PBEsol ΔSCF on HSE06 geometries predicts that a Zn atom (bonded to 2 O at 1.96 to 2.09 Å and 1 Ga at 2.38 Å; 1.7 Å from the defect's centre; 0.1 Å into the amorphous Al2O3 from the interface) at an O vacancy (charge 0; 1.0 Å into the amorphous InGaZn4O7 from the interface) in a stack of all-amorphous Al2O3-on-InGaZn4O7 stack (remark: atoms' shifts narrowly missed their lab check; one small model of the interface; includes a wider rearrangement of the stack; atoms move off their sites; includes this model's interface dipole) has a Zn 2p binding energy shift relative to the average inside the defect-free amorphous InGaZn4O7 of 0.50 eV, an initial-state part of ΔEB(Zn 2p) w.r.t. the mean EB of interior sites in amorphous InGaZn4O7 with the defect absent of 0.80 eV and a final-state contribution to the Zn 2p core-level shift relative to the mean line inside defect-free amorphous InGaZn4O7 of -0.30 eV.
r²SCAN ΔSCF predicts that a Zn atom (with a share of the trapped electrons; neighbours O at 1.97, 2.04 and 2.16 Å; nearest metal In at 2.61 Å; 3.68 Å from the defect) at an O vacancy holding one H (charge -1; as H on metal; the missing O was bonded to 2 In and 2 Zn; nearest metals Zn at 1.8 Å, In at 2.3 Å, In at 2.4 Å, Zn at 2.7 Å and Zn at 3.6 Å) in In-Zn-O in the amorphous phase (In:Zn at. ratio 1:5) (remark: not checked against measurements; a learned potential made the glass; it may ionize in a larger cell; metals trap two of the electrons, and in HSE06 such forms are almost never as stable as charge +1; without the cell's charged background, about 0.2 eV higher per unit of positive charge) has a Zn 2p XPS binding energy shift vs. the mean over Zn atoms in the defect-free film of 0.03 eV.
r²SCAN ΔSCF predicts that a Zn atom (with a share of the trapped electrons; neighbours O at 2.10, 2.13, 2.15 and 2.27 Å; nearest metal Ga at 2.61 Å; 1.92 Å from the defect) at an O vacancy (charge 0; the missing O was bonded to 2 Ga and 1 Zn; nearest metals Ga at 1.3 Å, Zn at 1.9 Å, Ga at 2.7 Å, Zn at 2.8 Å and In at 3.4 Å) in amorphous In-Ga-Zn oxide (In:Ga:Zn = 2:1:2) (remark: not checked against measurements; a learned potential made the glass; includes a lasting rearrangement of the glass) has a Zn 2p XPS binding energy shift vs. the mean over Zn atoms in the defect-free film of -0.10 eV.
HSE06 ΔSCF on r²SCAN geometries predicts that a Zn atom (neighbours O at 1.96, 1.99 and 2.04 Å; H at 1.60 Å; nearest metal In at 3.06 Å; 1.6 Å from the defect) at an O vacancy holding one H (charge -1; as H on metal; the missing O was bonded to 2 In and 2 Zn; nearest metals Zn at 1.7 Å, In at 2.2 Å, Zn at 2.3 Å, In at 2.6 Å and Zn at 3.7 Å) in a-In–Ga–Zn–O with cation ratio In:Ga:Zn = 3:1:1 (remark: not checked against measurements; a learned potential made the glass; it may ionize in a larger cell; metals trap two of the electrons, and in HSE06 such forms are almost never as stable as charge +1; without the cell's charged background, about 0.2 eV higher per unit of positive charge) has a Zn 2p XPS binding energy shift vs. the mean over Zn atoms in the defect-free film of -0.34 eV.